Simulation summary

formula, case, theory, remark, result
a free-standing (011) film of 6 cation layers cut from polar orthorhombic (Pca21) HfO2, "polar axis c, with 1 × (OH⁻ added on the positive face and H⁺ added on the negative face) per 37 Å² cell", LDA on r2SCAN+rVV10 geometries, not checked against measurements; the bare film is only metastable, "ΔE_rxn per pair of charges added to the faces (clean-slab reference, H2O consumed, exothermic if negative) -3.612 eV"
freestanding (100)-oriented antipolar Pbca Hf0.5Zr0.5O2 thin film with a thickness of 6 cation layers, "hkl in the 10.0 × 5.2 × 5.1 Å setting, alternating-plane Hf/Zr ordering, each face carrying 1 × (3 O → 2 N) in a 27 Å² surface cell", one-shot HSE06 on r2SCAN+rVV10 orbitals and geometries, not checked against measurements; the bare film is only metastable, "substitution energy relative to the bare film per 3 O replaced with 2 N, with NH3 as reactant and H2O as product (negative if favourable) 4.572 eV; ΔIP vs. bare film (bulk VBM reference, mean of both surfaces) -1.01 eV"